Simulation summary

Ho6Ni2Ga (Immm) by r2SCAN meta-GGA -> density 9.11 g/cm³, energy above competing phases 2 meV/atom, states at Fermi level 0.81 per eV per atom
Ni5Cu7 (Cmmm) by r2SCAN meta-GGA -> density 9.30 g/cm³, energy above competing phases 40 meV/atom, cohesive energy 4.17 eV/atom, states at Fermi level 0.67 per eV per atom
AsTeS2 (P1) by r2SCAN meta-GGA -> density 3.32 g/cm³, energy above competing phases 40 meV/atom, cohesive energy 2.81 eV/atom
Ni3Ga4Al3 (Im-3m) by r2SCAN meta-GGA -> density 6.21 g/cm³, energy above competing phases 60 meV/atom, cohesive energy 3.98 eV/atom, states at Fermi level 0.25 per eV per atom
Nd4NiGa18 (I4/mmm) by r2SCAN meta-GGA -> density 7.13 g/cm³, energy above competing phases 33 meV/atom, states at Fermi level 0.27 per eV per atom
CsAuSnS3 (C2/m) by r2SCAN+rVV10 -> density 4.99 g/cm³, energy above competing phases 23 meV/atom, cohesive energy 3.59 eV/atom
CrSi17N24 (Pm) by r2SCAN meta-GGA -> density 3.26 g/cm³, energy above competing phases 38 meV/atom, cohesive energy 5.92 eV/atom
SrCoRuO5 (P21/c) by r2SCAN+U -> density 5.46 g/cm³, energy above competing phases 48 meV/atom
Cu2Ga2TeS3 (C2) by r2SCAN meta-GGA -> density 4.95 g/cm³, energy above competing phases 42 meV/atom, cohesive energy 3.65 eV/atom
Pd3Se (Cmcm) by r2SCAN meta-GGA -> density 9.93 g/cm³, energy above competing phases 20 meV/atom, cohesive energy 3.90 eV/atom, states at Fermi level 0.26 per eV per atom
GeSiON2 (Cm) by r2SCAN meta-GGA -> density 3.78 g/cm³, energy above competing phases 51 meV/atom, cohesive energy 5.43 eV/atom
Sr11CaLu24O48 (Imm2) by r2SCAN meta-GGA -> density 8.42 g/cm³, energy above competing phases 35 meV/atom, cohesive energy 6.72 eV/atom
Cr3Te4 (C2/m) by r2SCAN meta-GGA -> density 6.31 g/cm³, energy above competing phases -14 meV/atom, cohesive energy 3.25 eV/atom, states at Fermi level 0.32 per eV per atom
GdTh5 (Cmmm) by r2SCAN meta-GGA -> density 11.34 g/cm³, energy above competing phases 43 meV/atom, cohesive energy 5.58 eV/atom, states at Fermi level 1.28 per eV per atom
LaBN2 (R-3c) by r2SCAN meta-GGA -> density 5.66 g/cm³, energy above competing phases 16 meV/atom, cohesive energy 6.47 eV/atom
BaHg3Bi2 (C2/m) by r2SCAN+rVV10 -> density 10.33 g/cm³, energy above competing phases 26 meV/atom, cohesive energy 1.96 eV/atom, states at Fermi level 0.32 per eV per atom
Pb2Mn3O8 (R-3m) by r2SCAN+rVV10 -> density 6.79 g/cm³, energy above competing phases 52 meV/atom, cohesive energy 4.84 eV/atom
ordered Cd0.8Zn0.2Te (R3m) by r2SCAN meta-GGA -> density 5.66 g/cm³, energy above competing phases 14 meV/atom, cohesive energy 2.26 eV/atom
SrNiTeO6 (P312) by r2SCAN+U -> density 5.17 g/cm³, energy above competing phases 5 meV/atom
Sr2Pd2Bi3 (Cmcm) by r2SCAN+rVV10 -> density 8.74 g/cm³, energy above competing phases 45 meV/atom, cohesive energy 3.60 eV/atom, states at Fermi level 0.33 per eV per atom
MgZrN2 (R-3m) by r2SCAN meta-GGA -> density 5.20 g/cm³, energy above competing phases 11 meV/atom, cohesive energy 5.84 eV/atom
Ca6AuIn2 (P-62m) by r2SCAN meta-GGA -> density 3.89 g/cm³, energy above competing phases 42 meV/atom, cohesive energy 2.80 eV/atom, states at Fermi level 0.70 per eV per atom
Sc5SiSe4 (I4/m) by DFT (PBEsol) -> density 4.79 g/cm³, energy above competing phases 14 meV/atom, states at Fermi level 0.46 per eV per atom
CdGaSbSe (R3m) by r2SCAN+rVV10 -> density 5.59 g/cm³, energy above competing phases 13 meV/atom, cohesive energy 2.92 eV/atom